| compound | space group | theory | result |
|---|---|---|---|
| orthorhombic GeBr2 (germanium dibromide) | Fdd2 | r2SCAN+rVV10 | crystallographic density Dx 4.21 g/cm3; cohesive energy 2.89 eV/atom |
| alpha-hafnium nitride bromide | - | rev-vdW-DF2 | crystallographic density Dx 7.10 g/cm3; energy relative to the most stable decomposition products 25 meV per atom |